Computed values

| Crystal | System | Theory | Remark | Core-level N 1s binding energy (from the vacuum level of the adsorbate-free surface, calibrated to one measured line) [eV] |
|---|---|---|---|---|
| hydroxylated anatase TiO2(001) slab with 4.7 terminally bound OH per nm² of surface | N atom (in C11H24HfN3; bonded to 2 C and Hf; N-C 1.45 Å, N-Hf 2.08 Å) of reacted HfCp(NMe2)3 (turned into C11H24HfN3 (with H from the slab, on O)), coverage 0.78 per nm² | HSE06 ΔSCF on r2SCAN+rVV10 geometries | its lab check passed, but had no case like this; the real surface's full reconstruction is left out; other products may be lower | 402.55 |